Simulation summary

r2SCAN+rVV10 predicts that Cs2TeSe8 (#2) has a V/N of 34 Å^3/atom.

r2SCAN+rVV10 gives Cs4Zr6BBr17 (#113) a V/N of 32 Å^3/atom.

r2SCAN gives Ca3PtP2 (Pnma) a V/N of 23 Å^3/atom.

r2SCAN+U predicts that Mn6SbO12 (#148) has a V/N of 11 Å^3/atom.